Calculated properties

With r2SCANh, we obtain for LiBeAs in F-43m (remark: without LO-TO splitting) a top optical phonon of 439 cm⁻¹.